1. GaN (P6_3mc, hexagonal), F interstitial at the a+c mixed threading dislocation core, Burgers vector 1/3⟨11-23⟩, line along [0001], glide plane (1-100), lowest core structure found, one defect per 10.4 Å of line: r2SCAN distance from F to its nearest atom (at the core, charge 0) 1.86 Å, Löwdin charge of F (at the core, charge 0) -0.42 e, Hirshfeld moment of F (at the core, charge 0) 0.03 μB, distance of its best site from the core's centre (charge 0) 3.2 Å, excess Voronoi volume of its best site in the clean core (charge 0) 10.0 %
2. Nb (Im-3m), interstitial F at the 1/2⟨111⟩ screw dislocation, Burgers vector 1/2⟨111⟩, line along ⟨111⟩, one defect per 8.5 Å of line: PBEsol distance from F to its nearest atom (in the bulk) 2.08 Å, Löwdin charge of F (in the bulk) -0.33 e
3. Ir (Fm-3m, cubic), interstitial F at the dislocation whose line lies at 60° to its 1/2⟨110⟩ Burgers vector, Burgers vector 1/2⟨110⟩, line along ⟨110⟩, glide plane (111), one defect per 8.1 Å of line: PBEsol distance from F to its nearest atom (at the core) 2 Å, Löwdin charge of F (at the core) -0.47 e, distance of its best site from the core's centre 5.5 Å, excess Voronoi volume of its best site in the clean core 5.2 %
4. Co (P63/mmc), interstitial F at the prismatic ⟨a⟩ edge dislocation, Burgers vector 1/3⟨11-20⟩, line along [0001], glide plane (1-100), one defect per 8.2 Å of line: RPBE distance from F to its nearest atom (in the bulk) 1.94 Å, Hirshfeld moment of F (in the bulk) 0.11 μB
5. SiC (P6_3mc, hexagonal), C-site F impurity at the basal 90° Shockley partial dislocation with Si core, 4H polytype, Burgers vector 1/3⟨1-100⟩, line along ⟨11-20⟩, glide plane (0001), core structure: glide set, with the double-period reconstruction, one defect per 12.3 Å of line: r2SCAN distance from F to its nearest atom (at the core, charge +1) 1.71 Å, Löwdin charge of F (at the core, charge +1) -0.44 e, distance of its best site from the core's centre (charge +1) 0.7 Å, excess Voronoi volume of its best site in the clean core (charge +1) 2.7 %
6. Ru (P6_3/mmc, hexagonal), F interstitial at the 1/3⟨11-20⟩{1-100} edge dislocation, Burgers vector 1/3⟨11-20⟩, line along [0001], glide plane (1-100), one defect per 8.5 Å of line: PBEsol distance from F to its nearest atom (in the bulk) 1.92 Å, Löwdin charge of F (in the bulk) -0.33 e
7. Si (Fd-3m), interstitial F at the Frank partial of interstitial type, Burgers vector 1/3⟨111⟩, line along ⟨110⟩, fault plane (111), core structure: 5/7 ring, with every atom fourfold, one defect per 15.4 Å of line: r2SCAN distance from F to its nearest atom (in the bulk, charge +1) 1.75 Å, Löwdin charge of F (in the bulk, charge +1) -0.41 e